Relaxed structures from a DFT study of interstitial Ni at the As core of the Frank partial of vacancy type in GaAs (F-43m)

They can include metastable forms and reference structures, such as a clean host or a free molecule. Learned potentials proposed many of the starting structures, and made any amorphous part.

The defect in the dipole's cell (As308Ga308Ni, charge +1, net moment 1 μB), relaxed in r2SCAN:
617
Lattice="21.3215 -21.2769 -1.8854 20.0624 21.2769 1.9412 0 0 16.0337" pbc="T T T"
As 23.983 -11.88 0.049
As 30.84 -11.153 0.022
Ga 26.303 -11.047 0.031
As 26.301 -8.587 0.035
Ga 28.54 -7.6 0.014
As 33.068 -7.408 0.043
Ga 7.857 -6.685 0.04
As 28.509 -5.193 0.025
Ga 24.01 -4.549 0.041
As 7.892 -4.221 0.029
Ga 30.553 -3.87 0.038
Ga 10.259 -3.703 -0.046
Ga 3.35 -2.981 0.026
As 24.097 -2.115 0.037
Ga 29.535 -1.692 0.035
Ga 26.359 -1.225 0.021
As 3.492 -0.494 0.037
As 37.714 -0.351 0.047
As 19.117 -18.344 0.088
Ga 21.505 -17.583 0.089
As 21.597 -15.121 0.07
Ga 23.956 -14.344 0.057
Ga 16.954 -14.109 0.075
As 17.009 -11.644 0.068
Ga 19.354 -10.956 0.063
Ga 12.435 -10.427 0.075
As 19.384 -8.505 0.06
As 12.449 -7.973 0.085
Ga 21.706 -7.761 0.052
Ga 14.817 -7.413 0.057
Ga 35.28 -6.236 0.058
As 21.709 -5.315 0.051
As 14.846 -4.98 0.06
Ga 17.191 -4.347 0.063
As 35.283 -3.717 0.053
Ga 37.643 -2.844 0.056
As 17.245 -1.925 0.083
Ga 19.561 -1.18 0.063
Ga 12.65 -0.847 0.089
As 12.711 1.471 0.867
As 7.411 6.164 1.933
Ga 9.468 7.67 1.878
As 14.115 7.72 1.937
Ga 11.687 11.391 1.93
Ga 27.483 -14.307 2.028
As 27.492 -11.795 2.041
Ga 29.677 -10.566 2.047
Ga 25.158 -7.772 2.042
As 25.153 -5.32 2.043
Ga 27.407 -4.379 2.03
As 31.885 -4.244 2.048
As 4.483 -3.874 2.032
As 27.721 -1.949 2.031
Ga 22.992 -1.255 2.046
As 34.069 -0.299 2.041
Ga 4.796 0.29 2.02
Ga 38.954 0.455 2.05
Ga 31.874 0.992 2.028
As 22.98 1.173 2.042
Ga 25.29 1.949 2.03
Ga 18.516 2.095 2.049
As 4.994 2.797 1.996
As 32.161 3.472 2.019
Ga 7.414 3.571 2.015
Ga 34.547 4.026 2.022
As 25.298 4.354 2.021
As 18.528 4.523 2.035
Ga 27.646 4.915 2.018
Ga 20.823 5.298 2.02
As 34.66 6.51 2.011
As 27.728 7.347 2.003
As 20.848 7.735 1.994
Ga 30.107 7.846 2.006
Ga 23.163 8.467 1.996
Ga 16.36 8.611 1.976
As 30.128 10.301 1.997
As 23.186 10.907 1.982
As 16.323 11.051 1.955
Ga 25.526 11.577 1.987
Ga 18.627 11.874 1.968
As 25.554 14.021 1.975
As 18.643 14.328 1.956
Ga 20.981 15.097 1.965
As 21.043 17.557 1.957
As 22.695 -18.413 2.096
Ga 17.947 -17.494 2.091
As 25.137 -15.154 2.064
As 18.074 -15.016 2.079
Ga 20.435 -14.282 2.076
As 20.489 -11.819 2.066
As 13.554 -11.351 2.069
Ga 22.826 -11.051 2.056
Ga 15.906 -10.73 2.073
As 22.848 -8.592 2.053
As 15.927 -8.279 2.074
As 29.755 -8.113 2.051
As 8.957 -7.597 2.053
Ga 18.274 -7.633 2.066
Ga 11.307 -7.002 2.061
Ga 31.893 -6.748 2.054
As 18.295 -5.194 2.069
As 11.318 -4.518 2.063
Ga 20.609 -4.461 2.058
Ga 13.73 -4.177 2.082
Ga 6.866 -3.247 2.051
Ga 34.058 -2.919 2.051
As 20.683 -2.023 2.059
As 13.711 -1.781 2.104
Ga 16.082 -1.097 2.067
As 7.12 -0.754 2.061
As 16.237 1.303 2.067
Ga 13.961 5.332 2.146
As 11.537 4.916 2.491
As 12.695 1.544 3.358
As 10.861 7.003 3.73
Ga 12.921 8.354 3.922
As 12.904 10.772 3.936
As 15.156 14.273 3.948
As 17.506 17.604 3.949
As 19.971 20.873 3.945
Ga 26.287 -11.049 4.047
As 26.288 -8.586 4.05
As 12.453 -7.958 4.043
Ga 28.507 -7.56 4.047
As 28.491 -5.166 4.048
Ga 3.348 -2.976 4.028
Ga 29.532 -1.688 4.019
Ga 26.36 -1.229 4.045
As 3.493 -0.489 4.001
Ga 1.159 0.392 3.994
As 30.534 0.502 4.037
Ga 35.363 0.518 4.036
As 26.391 1.15 4.044
Ga 21.848 2.014 4.043
Ga 15.037 2.143 3.99
As 8.548 2.596 4.038
As 35.626 3.046 4.03
Ga 3.766 3.646 3.984
As 28.737 4.11 4.041
As 21.907 4.446 4.033
Ga 31.126 4.469 4.036
Ga 24.217 5.184 4.04
Ga 17.442 5.358 4.043
As 31.217 6.925 4.016
Ga 33.582 7.467 4.018
As 24.273 7.612 4.001
As 17.453 7.789 3.993
Ga 26.615 8.258 3.987
Ga 19.748 8.585 4.002
As 26.643 10.69 3.986
As 19.754 11.031 3.978
Ga 29.018 11.222 3.998
Ga 15.148 11.802 3.958
Ga 22.079 11.783 3.985
As 22.114 14.236 3.973
Ga 24.465 14.934 3.982
Ga 17.475 15.138 3.958
Ga 19.874 18.397 3.956
As 19.118 -18.346 4.098
Ga 21.506 -17.586 4.101
As 21.595 -15.124 4.083
Ga 23.952 -14.347 4.074
Ga 16.954 -14.115 4.081
As 23.972 -11.883 4.064
As 17.01 -11.65 4.074
Ga 19.356 -10.958 4.072
Ga 12.442 -10.413 4.058
As 19.386 -8.507 4.069
Ga 21.709 -7.763 4.06
Ga 14.818 -7.397 4.089
As 33.075 -7.439 4.053
Ga 7.862 -6.674 4.062
Ga 35.28 -6.248 4.063
As 21.712 -5.317 4.06
As 14.841 -4.959 4.107
Ga 24.013 -4.552 4.05
Ga 17.187 -4.334 4.072
As 7.901 -4.204 4.071
Ga 30.549 -3.865 4.051
As 35.282 -3.725 4.052
Ga 37.641 -2.846 4.064
As 24.098 -2.117 4.053
As 17.236 -1.91 4.062
Ga 19.553 -1.172 4.051
Ga 12.677 -0.781 4.115
As 37.713 -0.352 4.052
Ga 8.245 0.082 4.137
As 19.542 1.26 4.083
As 15.175 4.53 4.067
Ga 10.264 -3.673 4.166
Ga 10.98 3.219 4.175
As 10.34 -1.246 4.805
Ga 28.608 1.822 4.799
Ga 9.56 7.385 5.819
As 7.367 6.156 5.908
As 14.006 7.546 5.941
As 9.595 9.924 5.856
Ga 11.689 11.347 5.939
As 27.5 -11.804 6.045
Ga 29.717 -10.641 5.979
As 29.773 -8.166 6.018
Ga 31.891 -6.758 6.048
As 4.468 -3.864 6.038
As 27.735 -1.939 6.049
As 34.128 -0.332 6.048
Ga 4.664 0.33 6.023
Ga 31.933 0.871 6.038
As 22.932 1.163 6.045
Ga 25.213 1.91 6.036
As 4.957 2.814 5.993
As 32.159 3.407 6.028
Ga 7.37 3.609 6.012
Ga 34.533 4.016 6.033
As 25.338 4.337 6.026
Ga 27.671 5.052 6.023
Ga 20.811 5.29 6.041
As 34.659 6.502 6.024
As 27.715 7.447 6.011
As 20.865 7.73 6.001
Ga 30.112 7.866 6.014
Ga 16.264 8.527 5.986
Ga 23.177 8.472 6.005
As 30.138 10.317 6.006
As 23.193 10.912 5.99
As 16.29 10.989 5.965
Ga 25.537 11.566 5.997
Ga 18.6 11.844 5.978
As 25.563 14.018 5.989
As 18.63 14.306 5.965
Ga 20.971 15.088 5.973
As 21.04 17.551 5.962
As 22.699 -18.411 6.111
Ga 17.946 -17.493 6.1
As 25.15 -15.153 6.078
As 18.073 -15.015 6.089
Ga 20.434 -14.282 6.086
Ga 27.505 -14.31 6.055
As 20.488 -11.819 6.077
As 13.545 -11.33 6.075
Ga 22.823 -11.05 6.07
Ga 15.906 -10.744 6.08
As 22.845 -8.591 6.066
As 15.931 -8.299 6.079
Ga 25.154 -7.77 6.057
As 8.98 -7.598 6.061
Ga 18.272 -7.634 6.073
Ga 11.362 -7.112 6.072
As 25.151 -5.318 6.056
As 18.289 -5.197 6.074
As 11.408 -4.68 6.077
Ga 20.603 -4.465 6.064
Ga 27.401 -4.365 6.054
As 31.887 -4.249 6.052
Ga 13.735 -4.008 6.094
Ga 6.833 -3.188 6.06
Ga 34.073 -2.94 6.057
As 20.651 -2.029 6.064
As 13.839 -1.548 6.128
Ga 22.965 -1.264 6.053
Ga 16.192 -1.027 6.077
As 6.921 -0.651 6.075
Ga 38.962 0.452 6.058
As 16.025 1.377 6.111
Ga 18.369 2.114 6.069
As 18.507 4.537 6.066
Ga 13.902 5.098 6.053
As 12.101 3.449 6.314
As 10.374 -1.2 7.334
Ga 28.608 1.824 7.271
As 10.717 6.877 7.855
Ga 12.843 8.221 7.939
As 12.88 10.681 7.941
Ga 28.534 -7.598 8.032
As 28.506 -5.193 8.043
As 7.915 -4.191 8.04
Ga 10.275 -3.636 7.977
Ga 3.353 -2.967 8.043
Ga 26.354 -1.222 8.04
Ga 8.329 0.194 7.951
Ga 1.162 0.394 8.031
As 30.532 0.501 8.037
As 26.389 1.156 8.032
As 19.551 1.258 8.042
Ga 21.854 2.013 8.049
As 8.591 2.813 8.025
As 35.626 3.042 8.037
Ga 3.772 3.649 7.999
As 28.736 4.117 8.011
As 21.921 4.445 8.039
Ga 31.127 4.47 8.016
Ga 24.227 5.185 8.014
As 31.218 6.926 8.016
Ga 33.578 7.482 8.022
As 24.276 7.613 8.013
As 17.455 7.784 7.985
Ga 26.616 8.259 8.033
Ga 19.751 8.583 7.993
As 26.645 10.691 8.012
As 19.755 11.029 7.982
Ga 29.018 11.224 8.01
Ga 15.119 11.768 7.96
Ga 22.08 11.785 7.99
As 22.114 14.239 7.98
As 15.146 14.252 7.955
Ga 24.463 14.942 7.985
Ga 17.467 15.129 7.965
As 17.506 17.6 7.956
Ga 19.878 18.398 7.964
As 19.995 20.876 7.954
As 19.116 -18.345 8.106
Ga 21.503 -17.582 8.109
As 21.599 -15.121 8.091
Ga 23.959 -14.344 8.084
Ga 16.956 -14.111 8.093
As 23.981 -11.881 8.072
As 17.011 -11.647 8.086
Ga 26.301 -11.051 8.058
Ga 19.356 -10.956 8.081
Ga 12.437 -10.421 8.09
As 26.298 -8.59 8.057
As 19.384 -8.504 8.078
As 12.451 -7.965 8.1
Ga 21.706 -7.76 8.07
Ga 14.816 -7.396 8.071
As 33.072 -7.439 8.053
Ga 7.869 -6.663 8.055
Ga 35.277 -6.252 8.07
As 21.707 -5.314 8.068
As 14.842 -4.958 8.069
Ga 24.008 -4.549 8.059
Ga 17.188 -4.328 8.077
Ga 30.55 -3.868 8.055
As 35.282 -3.728 8.068
Ga 37.64 -2.849 8.071
As 24.093 -2.114 8.055
As 17.232 -1.906 8.097
Ga 29.533 -1.69 8.051
Ga 19.55 -1.173 8.08
Ga 12.682 -0.59 8.111
As 3.499 -0.481 8.052
As 37.712 -0.354 8.063
Ga 35.363 0.515 8.06
Ga 10.723 4.358 8.116
As 15.103 4.53 8.103
Ga 17.385 5.356 8.072
Ga 14.929 2.129 8.223
As 12.572 1.746 8.909
Ga 9.493 7.576 9.823
As 14.102 7.673 9.945
As 9.542 10.038 9.905
Ga 11.692 11.351 9.935
Ga 29.696 -10.6 10.04
As 29.763 -8.139 10.05
Ga 27.405 -4.377 10.046
As 4.503 -3.851 10.044
Ga 6.89 -3.194 10.04
As 27.718 -1.947 10.047
As 7.17 -0.679 10.023
Ga 4.812 0.304 10.031
Ga 31.874 0.991 10.045
Ga 25.288 1.951 10.047
As 4.975 2.806 10.018
As 32.162 3.471 10.036
Ga 7.372 3.607 10.006
Ga 34.548 4.025 10.038
As 25.299 4.356 10.039
Ga 27.647 4.916 10.035
Ga 20.825 5.303 10.039
As 7.38 6.18 9.962
As 34.661 6.509 10.027
As 27.73 7.348 10.021
As 20.853 7.74 10.009
Ga 30.11 7.846 10.022
Ga 23.168 8.473 10.012
Ga 16.349 8.596 9.981
As 30.132 10.301 10.013
As 23.194 10.916 9.998
As 16.314 11.035 9.97
Ga 25.534 11.59 10.003
Ga 18.621 11.868 9.982
As 25.566 14.038 9.991
As 18.642 14.323 9.972
Ga 20.981 15.099 9.982
As 21.046 17.559 9.973
As 22.694 -18.413 10.117
Ga 17.946 -17.494 10.109
As 25.146 -15.157 10.092
As 18.074 -15.017 10.097
Ga 20.436 -14.283 10.095
Ga 27.497 -14.311 10.076
As 20.489 -11.819 10.085
As 27.497 -11.801 10.069
As 13.555 -11.351 10.083
Ga 22.825 -11.051 10.077
Ga 15.906 -10.728 10.086
As 22.847 -8.592 10.072
As 15.927 -8.276 10.083
Ga 25.156 -7.771 10.061
As 8.964 -7.594 10.062
Ga 18.273 -7.628 10.081
Ga 11.312 -6.99 10.073
Ga 31.894 -6.759 10.056
As 25.151 -5.319 10.06
As 18.292 -5.189 10.081
As 11.324 -4.503 10.073
Ga 20.607 -4.458 10.073
As 31.887 -4.253 10.057
Ga 13.728 -4.125 10.077
Ga 34.058 -2.923 10.063
As 20.678 -2.02 10.073
As 13.695 -1.723 10.084
Ga 22.987 -1.253 10.063
Ga 16.073 -1.075 10.093
As 34.068 -0.302 10.056
Ga 38.953 0.454 10.064
As 22.979 1.174 10.055
As 16.243 1.32 10.091
Ga 18.515 2.098 10.069
As 18.532 4.527 10.054
Ga 13.99 5.281 10.126
As 11.57 4.756 10.517
As 12.747 1.49 11.445
As 10.872 6.888 11.703
Ga 12.917 8.302 11.933
As 12.897 10.734 11.946
Ga 28.515 -7.568 12.047
Ga 3.349 -2.977 12.038
Ga 29.534 -1.691 12.031
As 3.492 -0.491 12.003
Ga 1.159 0.392 12.005
Ga 15.05 2.134 12.029
As 8.547 2.56 12.025
As 35.625 3.045 12.047
Ga 3.765 3.643 12.009
As 31.218 6.925 12.032
Ga 33.582 7.467 12.033
As 24.275 7.614 12.017
As 17.45 7.793 12.005
Ga 26.616 8.261 12.002
Ga 19.748 8.588 12.013
As 26.646 10.694 12.001
As 19.757 11.035 11.992
Ga 29.022 11.224 12.012
Ga 15.14 11.786 11.972
Ga 22.083 11.79 11.998
As 22.124 14.246 11.987
As 15.153 14.261 11.962
Ga 24.477 14.952 11.997
Ga 17.472 15.133 11.973
As 17.505 17.601 11.964
Ga 19.872 18.396 11.971
As 19.969 20.873 11.96
As 19.118 -18.346 12.117
Ga 21.506 -17.587 12.121
As 21.597 -15.124 12.102
Ga 23.955 -14.349 12.095
Ga 16.953 -14.114 12.097
As 23.976 -11.884 12.083
As 17.009 -11.648 12.089
Ga 19.354 -10.957 12.088
Ga 26.291 -11.048 12.068
Ga 12.442 -10.415 12.071
As 26.292 -8.586 12.067
As 19.384 -8.506 12.083
As 12.453 -7.962 12.052
Ga 21.707 -7.761 12.077
Ga 14.816 -7.394 12.093
As 33.075 -7.433 12.058
Ga 7.859 -6.681 12.066
Ga 35.281 -6.244 12.074
As 21.71 -5.315 12.075
As 28.495 -5.172 12.055
As 14.841 -4.957 12.095
Ga 24.012 -4.55 12.066
Ga 17.188 -4.334 12.088
As 7.898 -4.213 12.059
Ga 30.551 -3.868 12.059
As 35.283 -3.722 12.066
Ga 37.642 -2.844 12.078
As 24.097 -2.116 12.067
As 17.235 -1.911 12.077
Ga 19.553 -1.172 12.069
Ga 26.36 -1.229 12.062
Ga 12.68 -0.817 12.145
As 37.713 -0.35 12.068
As 30.534 0.5 12.054
Ga 35.363 0.517 12.052
As 26.391 1.15 12.06
As 19.554 1.259 12.096
Ga 21.857 2.015 12.061
As 28.738 4.11 12.058
As 21.909 4.448 12.051
As 15.167 4.525 12.09
Ga 31.127 4.469 12.053
Ga 24.219 5.186 12.058
Ga 17.438 5.361 12.056
Ga 10.263 -3.693 12.179
Ga 8.239 0.055 12.152
Ga 10.996 3.066 12.192
As 10.336 -1.275 12.827
Ga 28.609 1.821 12.814
Ga 9.604 7.336 13.84
As 7.404 6.109 13.948
As 9.609 9.911 13.855
Ga 11.686 11.353 13.941
Ga 29.725 -10.635 13.978
As 29.776 -8.159 14.025
As 6.869 -0.751 14.034
Ga 4.647 0.306 14.035
As 4.972 2.791 14.011
As 32.159 3.407 14.045
Ga 7.402 3.55 13.995
Ga 34.532 4.016 14.049
As 25.34 4.336 14.043
Ga 27.672 5.051 14.039
As 34.658 6.502 14.041
As 27.714 7.446 14.027
As 14.031 7.607 13.978
As 20.86 7.73 14.016
Ga 30.111 7.866 14.03
Ga 23.173 8.471 14.019
Ga 16.286 8.558 14.002
As 30.137 10.317 14.021
As 23.19 10.91 14.005
As 16.3 11.012 13.984
Ga 25.535 11.563 14.011
Ga 18.609 11.855 13.992
As 25.56 14.014 14.003
As 18.634 14.314 13.981
Ga 20.975 15.091 13.987
As 21.042 17.553 13.976
As 22.707 -18.414 14.127
Ga 17.944 -17.492 14.117
As 25.162 -15.16 14.094
As 18.07 -15.014 14.105
Ga 20.431 -14.281 14.102
Ga 27.523 -14.325 14.074
As 20.487 -11.817 14.093
As 27.512 -11.813 14.058
As 13.543 -11.33 14.091
Ga 22.822 -11.048 14.085
Ga 15.903 -10.743 14.093
As 22.846 -8.589 14.081
As 15.928 -8.297 14.089
Ga 25.156 -7.766 14.071
As 8.971 -7.605 14.074
Ga 18.271 -7.638 14.088
Ga 11.358 -7.136 14.085
Ga 31.893 -6.754 14.058
As 25.152 -5.315 14.071
As 18.29 -5.201 14.088
As 11.408 -4.712 14.085
Ga 20.604 -4.467 14.08
Ga 27.407 -4.371 14.064
As 31.887 -4.245 14.064
Ga 13.744 -4.066 14.103
As 4.444 -3.894 14.051
Ga 6.809 -3.26 14.053
Ga 34.073 -2.937 14.072
As 20.655 -2.032 14.079
As 27.739 -1.944 14.062
As 13.852 -1.62 14.131
Ga 22.969 -1.265 14.07
Ga 16.198 -1.053 14.106
As 34.129 -0.331 14.065
Ga 38.963 0.452 14.074
Ga 31.934 0.871 14.055
As 22.936 1.162 14.063
As 16.058 1.357 14.12
Ga 25.217 1.909 14.054
Ga 18.398 2.111 14.086
As 18.5 4.536 14.082
Ga 13.965 5.172 14.086
Ga 20.807 5.29 14.057
As 11.694 4.254 14.203
Ga 28.609 1.824 15.288
As 10.319 -1.279 15.351
As 10.761 7.202 15.94
Ga 8.17 -0.022 15.974
Ga 1.161 0.392 16.048
As 26.392 1.154 16.049
As 8.444 2.466 16.029
Ga 3.787 3.639 16.015
As 28.736 4.116 16.027
Ga 31.127 4.471 16.033
Ga 24.225 5.183 16.03
As 31.216 6.927 16.033
Ga 33.577 7.482 16.038
As 24.271 7.611 16.029
As 17.451 7.785 16.006
Ga 26.613 8.255 16.048
Ga 12.901 8.38 15.97
Ga 19.748 8.577 16.012
As 26.639 10.686 16.027
As 12.909 10.797 15.961
As 19.75 11.024 15.999
Ga 29.012 11.219 16.024
Ga 15.151 11.823 15.98
Ga 22.074 11.775 16.007
As 22.102 14.227 15.996
As 15.159 14.291 15.972
Ga 24.449 14.919 16.001
Ga 17.48 15.148 15.982
As 17.512 17.613 15.972
Ga 19.884 18.404 15.979
As 19.998 20.879 15.969
As 30.533 0.501 16.054
Ga 35.363 0.516 16.077
As 19.56 1.252 16.063
Ga 21.862 2.011 16.069
As 35.625 3.043 16.054
As 21.919 4.443 16.054
As 15.072 4.555 16.149
Ga 17.378 5.354 16.089
Ga 15.021 2.164 16.2
Ga 10.849 2.863 16.161
Ni 11.341 5.071 16.28
